Computed values

Compound & Symmetry & System & Theory & Computed band gap [eV] \\
\hline
(010)-oriented Rh5Cu surface & C2/m & d_slab = 7.5 Å & BEEF-vdW & 0.0 \\
(010)-oriented MgZnS2 surface & Pnma & d_slab = 5.5 Å & PBEsol & 2.1 \\
(0001)-oriented YZr3 surface & P63/mmc & d_slab = 7.8 Å & r²SCAN & 0.0 \\
(10-10)-oriented MgRh2 surface & P63/mmc & d_slab = 13.2 Å & HSE06 & 0.0 \\
TiTaZnC & - & (11-20) film, about 9 Å thick (on the ordered crystal's own axes) & HSE06 & 0.0 \\
(001)-oriented TiZnBi surface & I4/mmm & d_slab = 13.7 Å & HSE06 & 0.0 \\
(100)-oriented GaAlAs2 surface & Imm2 & d_slab = 5.6 Å & PBEsol & 0.0 \\
(010)-oriented Rb2PdO2 surface & Immm & d_slab = 6.1 Å & HSE12s & 1.3 \\
NiV2F12 & P-1 & - & PBEsol+DMFT & 2.9 \\
(0001)-oriented Pd3AuBi6Sb2 surface & R-3 & d_slab = 4.0 Å & MS-B86bl & 0.0 \\
(110)-oriented RuPt3 surface & P4/mmm & d_slab = 7.7 Å & HSE06 & 0.0 \\
SiSn & P-3m1 & (10-10) surface, 7.3 Å film, hydrogen-capped & PBEsol & 0.9 \\